First-principles data

| crystal | space group | system | functional | remark | result |
|---|---|---|---|---|---|
| trigonal Ru5Rh3Co4 | P3m1 | platinum dopant on a rhodium site (site 3 of 3), 16.7% Pt substitution | DFT (PBEsol) | - | near-Fermi-level density of states (DOS, window half-width ≈ 0.4 eV) 1.064 states/eV per atom; spin polarisation of the electronic states near the Fermi level -10.85 %; total magnetic moment per cell 11.99 Bohr magnetons; max. atomic spin moment ms 1.796 Bohr magnetons |
| orthorhombic Ca2Au4AgAl3 | C222 | copper dopant on a gold site (site 2 of 3), 1 in every 12 substituted | DFT (r2SCAN) | - | near-Fermi-level density of states (DOS, window half-width ≈ 0.4 eV) 0.387 states/eV per atom |
| orthorhombic RuB | Immm | iron dopant on a ruthenium site, 25% Fe substitution | optB88-vdW | - | near-Fermi-level density of states (DOS, window half-width ≈ 0.4 eV) 0.426 states/eV per atom |
| Co4N | Pm-3m | Mg substituting for Co (12-fold site), 12.5% Mg | DFT (PBEsol) | - | near-Fermi-level density of states (DOS, window half-width ≈ 0.4 eV) 0.944 states/eV per atom; spin polarisation of the electronic states near the Fermi level -48.55 %; total magnetic moment per cell 9.196 Bohr magnetons; max. atomic spin moment ms 1.946 Bohr magnetons |
| monoclinic Sc3Ni7B2 | C2/m | - | DFT (PBEsol) | - | near-Fermi-level density of states (DOS, window half-width ≈ 0.4 eV) 0.589 states/eV per atom |
| triclinic SrAuZn11 | P-1 | neutral missing zinc atom (next to 1 Au, 1 Sr and 12 Zn), supercell size: 26 atoms | hybrid DFT (HSE06) | - | near-Fermi-level density of states (DOS, window half-width ≈ 0.4 eV) 0.287 states/eV per atom |
| La2Ir3PtSn4 | P-4m2 | - | rev-vdW-DF2 | - | near-Fermi-level density of states (DOS, window half-width ≈ 0.4 eV) 0.664 states/eV per atom |
| α-Sn | Fd-3m | substitutional iridium, 1 in every 32 substituted | hybrid DFT (HSE06) | - | near-Fermi-level density of states (DOS, window half-width ≈ 0.4 eV) 0.172 states/eV per atom |
| trigonal Ba3FeSn2O9 | P-3m1 | calcium dopant on a barium site (site 2 of 2), 1 in every 9 substituted | DFT (r2SCAN) | - | near-Fermi-level density of states (DOS, window half-width ≈ 0.4 eV) 0.098 states/eV per atom; spin polarisation of the electronic states near the Fermi level 93.48 %; total magnetic moment per cell 12 Bohr magnetons; max. atomic spin moment ms 3.445 Bohr magnetons |
| tetragonal Ba3Rh4Sn4 | I-42m | gallium dopant on a tin site, 1 in every 12 substituted | DFT (PBEsol) | - | near-Fermi-level density of states (DOS, window half-width ≈ 0.4 eV) 0.581 states/eV per atom |
| hexagonal Cu3Sn | P6_3/mmc | ruthenium dopant on a copper site, 1 in every 18 substituted | DFT (r2SCAN) | - | near-Fermi-level density of states (DOS, window half-width ≈ 0.4 eV) 0.323 states/eV per atom |
| monoclinic Co8BC3 | C2/m | - | DFT (r2SCAN) | - | near-Fermi-level density of states (DOS, window half-width ≈ 0.4 eV) 0.755 states/eV per atom; spin polarisation of the electronic states near the Fermi level -53.78 %; max. atomic spin moment ms 0.859 Bohr magnetons; isotropic Poisson ratio (VRH) 0.338; polycrystalline longitudinal sound velocity 6.489 km/s; transverse elastic wave velocity in the polycrystal 3.208 km/s |
| orthorhombic Nb4Ir3Rh | Pmmm | - | DFT (r2SCAN) | - | near-Fermi-level density of states (DOS, window half-width ≈ 0.4 eV) 0.780 states/eV per atom |
| tetragonal LaY2AlC | P4/mmm | neutral aluminum antisite on the lanthanum site, supercell size: 40 atoms | r2SCAN+SOC | - | near-Fermi-level density of states (DOS, window half-width ≈ 0.4 eV) 0.442 states/eV per atom |
| Ti4Ga2AlGe5 | C2 | Hf substituting for Ti (12-fold site), 1 in 16 | DFT (r2SCAN) | - | near-Fermi-level density of states (DOS, window half-width ≈ 0.4 eV) 0.417 states/eV per atom |
| trigonal K3TiNb2O9 | P-3m1 | - | rVV10 | - | near-Fermi-level density of states (DOS, window half-width ≈ 0.4 eV) 0.379 states/eV per atom |
| triclinic RhBi2 | P-1 | - | MVS | - | near-Fermi-level density of states (DOS, window half-width ≈ 0.4 eV) 0.273 states/eV per atom |
| TaNb4Ga3 | C2/c | neutral Nb vacancy, 32-atom cell | r2SCAN+SOC | - | near-Fermi-level density of states (DOS, window half-width ≈ 0.4 eV) 0.608 states/eV per atom |
| tetragonal Ag6SnSb | P4/mmm | - | DFT (r2SCAN) | - | near-Fermi-level density of states (DOS, window half-width ≈ 0.4 eV) 0.277 states/eV per atom |
| Zr6PtGe2 | P31m | neutral Pt-on-Zr antisite (4-fold site), 27-atom cell | hybrid DFT (HSE06) | - | near-Fermi-level density of states (DOS, window half-width ≈ 0.4 eV) 0.648 states/eV per atom |
| tetragonal Ca2AgAl7 | P4mm | lithium dopant on a silver site, 1 in every 4 substituted | DFT (LDA) | - | near-Fermi-level density of states (DOS, window half-width ≈ 0.4 eV) 0.270 states/eV per atom |
| Ba2Rh5Ge4 | Fmmm | - | AM05 | - | near-Fermi-level density of states (DOS, window half-width ≈ 0.4 eV) 0.427 states/eV per atom |
| monoclinic Mn2FeGaC | P2/m | nitrogen dopant on a carbon site, 1 in every 6 substituted | DFT (r2SCAN) | - | near-Fermi-level density of states (DOS, window half-width ≈ 0.4 eV) 0.463 states/eV per atom; spin polarisation of the electronic states near the Fermi level -29.80 %; total magnetic moment per cell 51.4 Bohr magnetons; max. atomic spin moment ms 3.188 Bohr magnetons |
| beta-CoAl | - | indium dopant on an aluminum site, 1 in every 16 substituted | rev-vdW-DF2 | - | near-Fermi-level density of states (DOS, window half-width ≈ 0.4 eV) 0.523 states/eV per atom |
| hexagonal W2Fe3P | P6_3/mmc | - | optPBE-vdW | - | near-Fermi-level density of states (DOS, window half-width ≈ 0.4 eV) 1.155 states/eV per atom; spin polarisation of the electronic states near the Fermi level -32.46 %; max. atomic spin moment ms 1.304 Bohr magnetons |
| Sc5Pd2As | Fmmm | neutral Pd vacancy, 32-atom cell | DFT (PBEsol) | - | near-Fermi-level density of states (DOS, window half-width ≈ 0.4 eV) 1.035 states/eV per atom |
| YSi2 | Fddd | - | DFT (r2SCAN) | - | near-Fermi-level density of states (DOS, window half-width ≈ 0.4 eV) 0.380 states/eV per atom |
| monoclinic Hf2Zr2Co2In5 | P2/m | neutral cobalt antisite on the zirconium site, supercell size: 33 atoms | DFT (r2SCAN) | doubtful | near-Fermi-level density of states (DOS, window half-width ≈ 0.4 eV) 0.520 states/eV per atom; spin polarisation of the electronic states near the Fermi level -2.72 %; total magnetic moment per cell 4.26 Bohr magnetons; max. atomic spin moment ms 2.072 Bohr magnetons |
| Fe3CoSi4 | R3 | Au substituting for Fe, 1 in 12 | DFT (PBEsol) | - | near-Fermi-level density of states (DOS, window half-width ≈ 0.4 eV) 0.673 states/eV per atom; spin polarisation of the electronic states near the Fermi level -14.56 %; total magnetic moment per cell 7.501 Bohr magnetons; max. atomic spin moment ms 0.717 Bohr magnetons |
| trigonal TaNb4VC3 | P3m1 | - | HSE03 | - | near-Fermi-level density of states (DOS, window half-width ≈ 0.4 eV) 0.318 states/eV per atom |
| TaIrSi | Pnma | neutral Ta vacancy, 24-atom cell | r2SCAN+D3(BJ)-ATM | - | near-Fermi-level density of states (DOS, window half-width ≈ 0.4 eV) 0.425 states/eV per atom |
| NbPdGe | P-62m | neutral Ge vacancy (next to 6 Nb and 3 Pd), 27-atom cell | DFT (PBEsol) | - | near-Fermi-level density of states (DOS, window half-width ≈ 0.4 eV) 0.732 states/eV per atom |